Relaxed structures from a DFT study of interstitial O near the interface of Al2O3 on Al0.25Ga0.75N(0001)

They can include metastable forms and reference structures, such as a clean host or a free molecule. Learned potentials proposed many of the starting structures, and made any amorphous part.

A periodic cell (Al142Ga112H8N150O159, charge +2, net moment 2 μB), relaxed in HSE06:
571
Lattice="11.037 11.47 0 -11.92 11.47 0 -0.3357 -0.4538 23.5157" pbc="T T T"
N -8.466 12.347 0
N 3.05 12.353 0.015
N 5.131 14.649 0.047
N 2.493 3.995 0.104
N -0.55 4.796 0.109
N -3.647 5.499 0.071
N 0.799 10.092 0.067
N -3.188 13.875 0.128
N 2.088 15.47 0.118
N -0.969 16.269 0.117
N -4.083 16.962 0.054
N 0.345 21.557 0.059
N 0.333 1.679 0.199
N 4.707 6.284 0.208
N -4.564 8.602 0.191
N 6.916 8.581 0.195
N -0.081 13.153 0.206
N 8.27 13.868 0.152
N 4.265 17.764 0.204
N 1.729 7.081 0.282
N -1.445 7.847 0.329
N -7.536 9.335 0.253
N 3.943 9.326 0.255
N -2.37 10.933 0.338
N 9.103 10.918 0.327
N -5.39 11.649 0.334
N 6.089 11.629 0.318
Ga -4.655 15.157 0.305
N 1.292 18.554 0.282
N -1.889 19.31 0.325
Ga -1.021 3.008 0.746
Ga 4.269 4.468 0.731
Ga -8.933 10.614 0.745
Al -6.794 12.912 0.683
Al 4.733 12.929 0.723
Ga -9.768 13.645 0.709
Ga 1.757 13.65 0.714
Ga -1.427 14.485 0.729
Ga 6.899 15.191 0.684
Ga 1.193 5.258 0.789
Ga -1.922 6.002 0.803
Ga -4.948 6.766 0.776
Al 3.48 7.575 0.844
Ga 0.349 8.353 0.848
Ga 2.566 10.624 0.755
Ga -0.518 11.337 0.802
Ga 3.881 15.937 0.762
Ga 0.79 16.728 0.798
Ga -2.349 17.469 0.794
Ga -5.388 18.224 0.774
Al 3.045 19.046 0.843
Ga -0.091 19.822 0.842
Ga -0.978 22.806 0.802
Ga -2.818 9.091 0.892
Ga 8.661 9.094 0.896
Al -5.822 9.837 0.861
Al 5.659 9.835 0.855
Al -3.639 12.203 0.871
Al 7.834 12.189 0.878
N -5 15.043 2.309
N -0.978 2.973 2.703
N 4.217 4.511 2.708
N 1.196 5.316 2.748
N -4.962 6.806 2.736
N 6.528 6.794 2.747
N 3.398 7.557 2.736
N 5.652 9.896 2.746
N -8.948 10.649 2.711
N 2.552 10.668 2.722
N 10.937 11.368 2.749
N -6.818 12.811 2.655
N 4.738 12.864 2.672
N -9.793 13.636 2.696
N 1.752 13.64 2.696
N -1.301 14.434 2.714
N 6.951 15.201 2.688
N 3.879 15.966 2.726
N 2.962 19.036 2.733
N -1.885 6.018 2.76
N 0.388 8.309 2.793
N -2.759 9.086 2.813
N 8.721 9.092 2.82
N -5.817 9.903 2.751
N -0.524 11.371 2.755
N -3.667 12.174 2.785
N 7.795 12.154 2.759
N 0.815 16.779 2.758
N -2.241 17.536 2.764
N -0.03 19.789 2.787
N -4.06 15.313 3.098
Ga 2.458 3.985 3.339
Ga -7.617 9.367 3.341
Ga 3.864 9.366 3.347
Al -5.436 11.657 3.336
Al 6.061 11.659 3.337
Al -8.542 12.362 3.33
Al 3.025 12.395 3.336
Ga -6.606 14.578 3.344
Ga 5.197 14.666 3.317
Ga 2.126 15.45 3.343
Ga 0.336 1.696 3.351
Ga -0.561 4.75 3.378
Ga -3.659 5.505 3.356
Ga 4.74 6.282 3.357
Al 1.673 7.045 3.371
Ga -1.411 7.797 3.378
Ga -4.532 8.576 3.403
Ga 6.941 8.614 3.408
Ga 0.818 10.106 3.397
Ga -2.292 10.849 3.387
Ga 9.154 10.899 3.393
Ga 0.013 13.141 3.356
Ga -2.92 13.787 3.413
Ga 8.281 13.949 3.352
Ga -0.932 16.241 3.389
Ga 4.312 17.756 3.35
Al 1.252 18.523 3.372
Ga -1.809 19.332 3.386
Ga 0.357 21.59 3.397
Ga -3.967 17.246 3.484
N -5.39 11.669 5.239
N 6.08 11.651 5.239
N -6.274 14.68 5.245
N 0.307 1.723 5.311
N -2.699 2.478 5.312
N 2.536 3.975 5.292
N -0.556 4.707 5.339
N -3.671 5.548 5.311
N -6.685 6.319 5.309
N 4.802 6.312 5.313
N 1.666 7.033 5.271
N -1.44 7.837 5.33
N -7.64 9.394 5.294
N 3.841 9.385 5.299
N -10.654 10.134 5.343
N 0.828 10.125 5.344
N -2.297 10.842 5.343
N 9.171 10.842 5.346
N -8.518 12.37 5.251
N 2.966 12.365 5.255
N -0.125 13.187 5.314
N 5.202 14.686 5.278
N 2.102 15.446 5.298
N -1 16.171 5.349
N 1.222 18.508 5.274
N -1.875 19.319 5.339
N -4.489 8.569 5.355
N 6.989 8.571 5.358
O -3.049 13.918 5.373
N -4.082 17.066 5.384
Ga 2.083 2.192 5.949
Al -0.981 2.959 5.948
Ga -4.065 3.736 5.918
Ga 4.292 4.525 5.901
Ga -1.879 6.024 5.924
Al -4.949 6.805 5.911
Ga -8.046 7.582 5.917
Ga 3.423 7.587 5.919
Ga 0.35 8.323 5.94
Al -2.738 9.067 5.935
Al 8.737 9.097 5.94
Ga -5.856 9.854 5.915
Ga 5.628 9.881 5.921
Al -8.932 10.632 5.929
Al 2.556 10.631 5.928
Ga 7.843 12.155 5.928
Ga -6.759 12.887 5.919
Ga 4.74 12.903 5.904
Ga -4.568 15.285 5.918
Ga 3.884 15.979 5.893
Ga -0.082 19.809 5.948
Ga -0.094 -0.077 5.967
Ga 1.21 5.257 5.955
Al 6.513 6.846 5.95
Ga -0.511 11.381 5.978
Ga -3.656 12.026 5.989
Ga 1.678 13.662 5.956
Al -1.334 14.44 6
Ga 0.801 16.73 5.958
Ga -2.268 17.527 5.976
N 4.276 4.495 7.829
N -4.942 6.813 7.797
N 6.531 6.813 7.82
N -2.722 9.105 7.826
N 8.756 9.1 7.833
N -8.907 10.612 7.825
N 2.57 10.609 7.826
N -4.471 15.166 7.831
N 3.831 15.969 7.831
N -0.055 -0.048 7.922
N 2.06 2.23 7.921
N -0.978 2.908 7.857
N -4.04 3.704 7.869
N 1.254 5.228 7.925
N -1.859 6.015 7.863
N -8.042 7.627 7.867
N 3.434 7.623 7.868
N 0.351 8.317 7.885
N -5.888 9.885 7.857
N 5.588 9.88 7.864
N -0.494 11.421 7.926
N -3.63 12.181 7.891
N 7.844 12.178 7.885
N -6.756 12.92 7.852
N 4.72 12.919 7.853
N 1.619 13.7 7.926
N -1.416 14.377 7.869
N 0.814 16.698 7.928
N -2.286 17.488 7.894
N -0.087 19.79 7.891
Ga -6.716 6.301 8.418
Ga 4.754 6.304 8.43
Ga -4.514 8.618 8.444
Ga -6.295 14.706 8.449
Ga 5.189 14.708 8.443
Al 0.328 1.693 8.548
Al -2.729 2.453 8.462
Al 2.57 3.971 8.485
Ga -0.572 4.719 8.509
Ga -3.636 5.525 8.471
Ga 1.68 7.054 8.513
Ga -1.416 7.791 8.511
Ga 6.965 8.632 8.455
Al -7.62 9.381 8.473
Al 3.86 9.381 8.474
Ga -10.667 10.101 8.544
Ga 0.819 10.09 8.546
Ga -2.266 10.876 8.523
Ga 9.196 10.893 8.507
Ga -5.428 11.661 8.521
Ga 6.062 11.668 8.508
Ga -8.53 12.394 8.518
Ga 2.962 12.392 8.518
Al -3.163 13.924 8.472
Al 2.139 15.442 8.488
Ga -0.996 16.199 8.535
Ga -4.071 17.007 8.479
Ga 1.245 18.529 8.517
Ga -1.853 19.281 8.527
Al -0.097 13.154 8.564
N -2.699 2.473 10.343
N -6.705 6.281 10.335
N 4.771 6.278 10.341
N -3.141 13.947 10.341
N 2.657 3.981 10.391
N -3.665 5.539 10.416
N -4.536 8.703 10.373
N 6.943 8.702 10.382
N -7.619 9.418 10.365
N 3.857 9.415 10.367
N -6.308 14.744 10.372
N 5.165 14.743 10.376
N 2.215 15.451 10.394
N -4.104 17.005 10.417
N 0.307 1.685 10.495
N -0.6 4.701 10.476
N 1.697 7.03 10.482
N -1.414 7.763 10.453
N -10.623 10.047 10.504
N 0.854 10.045 10.506
N -2.26 10.887 10.456
N 9.219 10.886 10.451
N -5.454 11.681 10.468
N 6.022 11.679 10.466
N -8.548 12.366 10.48
N 2.928 12.364 10.482
N -0.134 13.153 10.501
N -1.036 16.169 10.489
N 1.258 18.501 10.484
N -1.853 19.235 10.465
Ga -4.071 3.718 10.921
Ga 1.236 5.202 10.895
Ga -4.511 15.191 10.932
Ga 0.805 16.673 10.904
Al -1.02 2.935 11.046
Al 4.385 4.563 10.994
Ga -4.971 6.867 10.963
Ga 6.506 6.87 10.966
Ga -7.976 7.6 10.976
Ga 3.497 7.601 10.979
Ga -2.728 9.106 11.009
Ga 8.751 9.114 11.014
Al -5.881 9.907 10.995
Al 5.596 9.912 10.994
Ga -6.796 12.987 11.036
Ga 4.685 12.987 11.033
Al 3.948 16.034 10.991
Ga 2.085 2.233 11.073
Al -8.921 10.603 11.113
Al 2.558 10.603 11.116
Ga -3.633 12.161 11.066
Ga 7.843 12.163 11.06
Ga 1.65 13.703 11.079
Al -1.457 14.404 11.055
Ga -1.938 6.012 11.176
Ga 0.343 8.255 11.152
Ga -11.976 11.289 11.189
Ga -0.493 11.286 11.197
Ga -2.375 17.486 11.182
Ga -0.094 19.729 11.157
H -3.592 12.199 12.603
H 7.883 12.186 12.599
O 1.159 4.991 12.721
O 6.611 7.347 12.727
O -4.868 7.357 12.723
O -6.143 9.912 12.73
O 5.337 9.907 12.731
O 6.895 14.835 12.749
O 0.723 16.461 12.727
O -7.593 7.481 12.774
O 3.887 7.479 12.775
O -2.399 8.961 12.826
O -7.181 13.495 12.843
O 4.295 13.496 12.845
O -4.583 14.832 12.753
O -7.176 16.23 12.754
O 4.301 16.234 12.754
O -2.842 20.427 12.83
O -1.073 2.978 12.87
O -8.884 10.788 12.905
O 2.596 10.787 12.909
O -1.515 14.447 12.873
O 1.878 2.429 12.99
O -2.471 6.114 13.005
O 0.242 7.873 13.048
O -0.235 10.729 12.995
O 1.435 13.899 12.995
O -2.912 17.578 13.007
O -0.678 22.196 12.991
O -0.199 19.341 13.051
Al -3.311 7.649 13.562
Al -6.228 14.851 13.634
Al 5.252 14.853 13.63
Al -3.752 19.115 13.565
Al 0.509 3.565 13.671
Al -6.147 8.296 13.697
Al 5.333 8.293 13.698
Al 0.07 15.037 13.677
Al -2.723 2.847 13.753
Al 4.001 6.04 13.8
Al 0.84 6.371 13.789
Al -7.313 10.735 13.837
Al 4.168 10.733 13.836
Al -3.163 14.314 13.757
Al 3.56 17.511 13.8
Al 0.402 17.841 13.794
Al -0.893 9.192 13.954
Al -8.595 13.626 13.985
Al 2.886 13.63 13.989
Al -1.336 20.663 13.953
Al -10.336 11.15 14.193
Al 1.145 11.153 14.199
O -0.363 5.353 14.597
O 2.416 6.167 14.648
O -3.221 12.744 14.628
O 8.255 12.745 14.623
O -0.801 16.815 14.595
O 1.978 17.638 14.652
Al -2.145 5.703 14.793
O -4.504 8.563 14.755
O 6.975 8.56 14.755
O -6.368 11.871 14.814
O 5.106 11.871 14.814
O -7.764 14.99 14.844
O 3.715 14.995 14.848
Al -2.581 17.169 14.796
O -6.365 6.783 14.914
O 5.113 6.778 14.914
O -7.229 9.306 14.865
O 4.252 9.304 14.867
O -1.878 7.599 14.987
O -8.811 12.147 14.989
O 2.662 12.153 14.995
O -2.319 19.063 14.987
O 0.447 0.794 15.073
O -2.449 3.954 15.053
O 0.751 9.643 15.124
O -1.994 10.191 15.12
O 9.485 10.191 15.12
O 0.003 12.264 15.079
O -5.217 14.377 15.081
O 6.259 14.379 15.082
O -2.89 15.421 15.054
O 0.307 21.111 15.121
Al -1.747 11.911 15.272
Al 9.731 11.914 15.263
O 0.846 3.351 15.402
Al -4.868 12.551 15.436
Al 6.608 12.552 15.434
O 0.404 14.816 15.409
O -3.95 5.852 15.53
O -4.39 17.32 15.534
Al -3.465 9.541 15.841
Al 8.013 9.542 15.841
Al -4.96 7.238 16.008
Al 6.518 7.237 16.008
Al -3.975 4.138 16.18
Al -4.414 15.607 16.179
Al -0.118 4.742 16.33
Al -0.553 16.206 16.33
Al 2.361 6.346 16.417
O -4.199 11.01 16.41
O 7.274 11.008 16.405
Al -7.398 12.218 16.352
Al 4.077 12.219 16.354
Al 1.923 17.813 16.422
Al 0.547 1.933 16.557
Al -7.444 9.022 16.551
Al 4.034 9.026 16.554
Al 0.11 13.396 16.565
Al -7.571 15.321 16.586
Al 3.912 15.323 16.59
O -8.958 8.094 16.73
O 2.521 8.096 16.731
O -1.166 1.286 16.781
O -1.729 5.692 16.823
Al 0.994 9.103 16.773
O -1.608 12.746 16.796
O -2.164 17.155 16.814
Al 0.549 20.565 16.767
O 0.746 6.139 16.867
Al -1.83 7.471 16.903
O 0.305 17.608 16.866
Al -2.273 18.936 16.902
O -3.487 8.173 16.98
O -5.764 12.803 17.033
O 5.712 12.802 17.033
O -3.928 19.641 16.98
O -8.105 13.727 17.131
O 3.374 13.728 17.136
O -6.164 7.944 17.225
O 5.314 7.944 17.223
O -5.992 15.881 17.222
O 5.489 15.885 17.228
O 3.27 5.108 17.289
O -0.666 8.77 17.299
O -7.52 10.653 17.295
O 3.953 10.656 17.298
O 2.829 16.576 17.296
O -1.112 20.236 17.299
O -0.21 3.414 17.553
O -0.651 14.88 17.561
O -2.992 3.705 17.669
O -3.429 15.174 17.668
Al -4.757 11.753 17.928
Al 6.72 11.751 17.927
Al -1.875 2.384 17.95
O -10.407 12.808 18.008
O 1.065 12.804 18.017
Al -2.312 13.855 17.957
O -9.919 9.796 18.355
O 1.567 9.799 18.363
Al -2.829 16.715 18.546
Al -2.406 5.246 18.556
O 8.042 12.57 18.646
O -3.442 12.577 18.663
Al -8.708 13.685 18.791
Al 2.816 13.701 18.811
O -1.754 7.124 18.866
Al -6.415 7.584 18.945
Al 5.061 7.583 18.941
O -2.195 18.568 18.859
Al -1.202 9.197 18.97
Al -6.041 16.019 19.031
Al 5.442 16.017 19.045
Al -1.643 20.684 18.964
O -5.58 10.712 19.094
O 5.899 10.7 19.086
Al -10.408 11.374 19.091
Al 1.08 11.379 19.103
O 2.09 3.598 19.215
Al 2.915 5.221 19.234
O -2.796 10.017 19.222
O 8.681 10.011 19.23
Al -7.399 10.564 19.203
Al 4.08 10.565 19.21
O -0.632 10.913 19.177
O 1.66 15.061 19.229
Al 2.481 16.69 19.243
O -1.084 22.398 19.16
Al 0.26 3.368 19.333
O 4.641 5.918 19.303
O -7.742 8.731 19.27
O 3.737 8.727 19.271
Al -0.165 14.822 19.339
O 4.203 17.392 19.309
O 1.676 6.562 19.362
O 1.237 18.034 19.357
O -0.935 2.064 19.48
O -0.851 4.846 19.503
Al 1.939 8.365 19.528
Al -2.073 11.846 19.547
O -8.535 11.977 19.459
O 2.953 11.991 19.475
O -1.378 13.53 19.492
O -7.138 14.658 19.52
O 4.337 14.667 19.53
O -1.277 16.306 19.515
Al 1.496 19.836 19.524
O -3.96 5.125 19.574
Al 9.397 11.863 19.563
O -4.398 16.593 19.555
Al -0.192 6.575 19.696
Al -4.375 9.608 19.729
Al 7.101 9.601 19.728
Al -0.627 18.044 19.689
O -4.996 8.021 19.817
O 6.48 8.011 19.816
O 0.113 8.43 19.964
O -0.334 19.901 19.954
O -10.359 11.111 21.006
O 1.137 11.121 21.022
O 0.519 3.527 21.213
O 3.041 5.026 21.175
O -7.506 10.534 21.194
O 3.979 10.526 21.192
O 6.255 13.461 21.225
O 0.098 14.985 21.227
O 2.592 16.512 21.177
O -9.442 8.585 21.346
O -2.626 11.986 21.282
O 8.837 11.996 21.291
O -5.197 13.544 21.278
O 2.04 8.582 21.35
O -8.573 13.656 21.378
O 2.959 13.669 21.431
Al -6.752 14.327 21.352
Al 4.773 14.324 21.407
O 5.34 16.145 21.428
O -6.132 16.158 21.416
Al -4.334 16.531 21.447
O -2.568 3.765 21.476
Al -3.905 5.045 21.508
O -0.676 6.287 21.461
O -4.254 9.681 21.503
O 7.22 9.67 21.502
Al -8.769 11.834 21.523
Al 2.739 11.841 21.539
O -2.985 15.249 21.466
O -1.108 17.765 21.46
O -3.475 6.844 21.613
O -6.665 7.559 21.607
O 4.813 7.554 21.61
O -1.464 9.194 21.638
Al 0.469 9.514 21.623
O -3.909 18.314 21.6
O -1.909 20.666 21.629
Al 0.017 20.979 21.619
Al 2.209 3.548 21.728
Al -0.912 4.465 21.7
Al -3.545 13.505 21.712
Al 1.796 15.023 21.741
Al -1.324 15.946 21.691
Al 4.459 5.811 21.843
Al -4.867 7.994 21.754
Al 6.612 7.989 21.754
Al 7.872 13.505 21.768
Al 4.018 17.282 21.847
Al -7.819 8.922 21.895
Al 3.661 8.921 21.898
Al -1.862 7.456 22.015
Al -2.737 10.388 22.025
Al 8.733 10.393 22.02
Al -2.3 18.933 22.01
H -0.014 1.203 22.695
H -0.412 12.671 22.702
H 1.364 6.657 22.778
H -5.68 11.159 22.825
H 5.782 11.158 22.809
H 0.93 18.124 22.778
N -6.786 14.174 23.448
